r2SCAN+rVV10 run on dimerized Si(100)-(2×1) slab with one Si–OH and one Si–H bond per dimer (all Si–OH on the same side of the row), band of the Mo-O stretch of O bonded to Mo and Si (mixed with the Si-O stretch of O bonded to Mo and Si; one mode per cell) at the reacting site before the step O-H* + O-MoO2Cl* → (O)2MoO2* + HCl (earlier: MoO2Cl2 binds at O-H and loses Cl as HCl), cell covering 1.2 square nanometres finished: average length of the stretching bonds = 1.836 Å, Cartesian harmonic force constant k coupling the two atoms along their bond = 25.1 eV/Å², band composition (share of the assigned motion) = 46 %